Calculated properties

Q: What does HSE06 give for Ta on Ga's site in beta-Ga2O3 (C2/m) (charge +1, spin 1/2, on the Ga site with 6 O at a mean 2.00 Å, about Cs symmetry, nucleus: Ga with 4 O at 1.83 to 1.85 Å, 3.34 Å from the atom with the most spin, mean of 2 alike) (remark: sensitive to the k-mesh; rough, as it's sensitive to the k-mesh; the isotropic part lacks core polarization)?
A: The smallest-magnitude principal value of the ⁶⁹Ga hyperfine tensor is 54.6 MHz, the intermediate-magnitude principal value of the ⁶⁹Ga hyperfine tensor is 55.2 MHz and the principal value of A(⁶⁹Ga) with the greatest magnitude is 61.1 MHz.

Q: What does HSE06 give for the As_N–Zn_Ga complex in alpha-gallium mononitride (charge 0, spin 1/2, about Cs symmetry, nucleus: Ga with 4 N at 1.93 to 1.97 Å, 3.24 Å from the atom with the most spin) (remark: the isotropic part lacks core polarization)?
A: The smallest-magnitude principal value of the ⁶⁹Ga hyperfine tensor is -11.3 MHz, the intermediate-magnitude principal value of the ⁶⁹Ga hyperfine tensor is -12.6 MHz and the principal value of A(⁶⁹Ga) with the greatest magnitude is -13.1 MHz.